Simulation summary

crystal & symmetry & theory & result \\
\hline
Na2Np2HfS6 & C2/m & r²SCAN shifted to the HSE06 gap & refractive index along c* at a wavelength of 589 nm 2.33; n (E ∥ a, λ = 589 nm) 2.84; nb(589 nm) 2.98 \\
MnPd2Zn & Pmmm & r²SCAN & volume per atom 14.4 A^3/atom \\